Simulation summary

Formula & Space group & Case & Functional & Result \\
\hline
V3PO7 & - & (11-20) film, about 8 Å thick (on the ordered crystal's own axes) & HISS & net spin moment 0.55 Bohr magnetons per atom \\
Ba$_2$CuF$_6$ & Cmce & neutral missing F atom (5-fold site), supercell size: 36 atoms, reference: pure elements & PBEsol & defect formation enthalpy ΔH$_f$ 3.24 eV \\
Au6AgIn2 & P42/mnm & (100) surface, 8.9 Å film & r²SCAN & calculated electronic band gap 0.00 eV \\
Hf2TiS5Se & - & neutral S vacancy (site 3 of 5) in a sheet, 27-atom cell, from the pure elements & PET-OMat-S (machine-learned potential) & defect formation enthalpy ΔH$_f$ 2.57 eV \\
YCo$_2$Ge$_2$ & P4/nmm & - & PBEsol & bulk modulus K 149 GPa \\
SrAuP & Pmmm & neutral Sr vacancy (next to 4 Au and 8 P), 24-atom cell & WC & near-Fermi-level density of states (DOS, window half-width ≈ 0.4 eV) 0.318 states/eV per atom \\
Ti$_5$V$_3$C$_2$N$_2$ & Cm & - & SOGGA & near-Fermi-level density of states (DOS, window half-width ≈ 0.4 eV) 0.585 states/eV per atom \\
CuAu$_5$ & P2/m & - & PBEsol & ρ$_{calc}$ 18.01 g cm⁻³; average bond length from Cu to its 12 closest atoms 2.811 Å \\